Simulation summary

[r2SCAN and r2SCAN+rVV10] Bi2SrBa2 [Cmc2_1]: electronic dielectric constant = 8.63, lattice contribution to the permittivity ε_latt = 8.21, RI = 2.94, birefringence δ = 0.030, sub-bandgap reflectance = 0.242, optical polarizability = 38.7 Å³ per formula unit
[HSE06 hybrid DFT] BaCr(PO4)2 [C2/m]: electronic dielectric constant = 3.66, RI = 1.91, birefringence δ = 0.313, sub-bandgap reflectance = 0.098, optical polarizability = 17.8 Å³ per formula unit
[HSE06 hybrid DFT] TbBS3 [Pna2_1]: electronic dielectric constant = 5.95, RI = 2.44, birefringence δ = 0.073, sub-bandgap reflectance = 0.175, optical polarizability = 14.3 Å³ per formula unit
[r2SCAN+U and HSE06] CoBiBa2O5 [Cmc2_1] (remark: has imaginary modes): electronic dielectric constant = 4.60, RI = 2.14, birefringence δ = 0.188, sub-bandgap reflectance = 0.132, optical polarizability = 20.4 Å³ per formula unit, highest polar LO phonon frequency = 657 cm^-1